K2BaMo2O8 (R-3m, No. 166), under uniaxial strain of -1% in the [1-100] direction
functional: r²SCAN
remark: without LO-TO splitting
top optical phonon: 920 cm⁻¹

Cd3ZnSe2Te2 (R3m, No. 160)
functional: r²SCAN
volume: 30.3 Å³ per atom

HfZrPt2S6Se2 (Cm, No. 8)
functional: rVV10
bulk modulus: 43 GPa

BaSrTe2O6 (R-3, No. 148)
functional: HSE06
energy of formation: -1.85 eV per atom

AlC2 (P6/mmm, No. 191), in the unit cell of AlB2
functional: r²SCAN
mean distance to the nearest neighbour: 1.945 Å
mean distance from the C site to its 3 nearest neighbours: 1.729 Å

BiSb3SeTe5 (Cm, No. 8)
functional: r2SCAN+rVV10
energy of formation: -0.19 eV per atom

TiAg2Au (I4/mmm)
functional: HSE06
remark: doubtful: it relaxed to a cell whose proportions differ from the given one's by over 8%
calculated band gap: 0.00 eV

β-NiMn
functional: r2SCAN+SOC
density of states within about 0.2 eV of the Fermi level: 0.538 states/eV per atom
largest spin moment on one atom: 3.854 μB
largest orbital moment on one atom, in size: 0.047 μB

Al4BP5 (R3m, No. 160), in the unit cell of Al4BAs5
functional: PET-OMAD-S (machine-learned potential)
remark: without LO-TO splitting
top optical phonon: 636 cm⁻¹

SnSiGe2 (Pmm2, No. 25)
functional: HSE06
volume: 25.0 Å³ per atom

SiAsS (P-1), +2.4% uniaxial strain along [100]
functional: LDA
remark: doubtful: it relaxed to a cell whose proportions differ from the given one's by over 8%; without LO-TO splitting
top optical phonon: 533 cm⁻¹

Ag2CoSnS4 (I-42m), +1.6% biaxial strain in the (100) plane
functional: r²SCAN
net moment: 0.00 μB per atom

Mg2Cd3ZnO6 (C2, No. 5)
functional: mBEEF
energy of formation: -1.76 eV per atom

NaAgIn2Se3Te (P1, No. 1)
functional: PBEsol
calculated band gap: 0.55 eV

CaZrPt2Al (I-4m2, No. 119)
functional: LDA
remark: doubtful: it includes the strain energy of another functional's geometry
energy of formation: -0.91 eV per atom

Ti2NiSi2 (P4/mbm, No. 127)
functional: LDA
volume: 13.3 Å³ per atom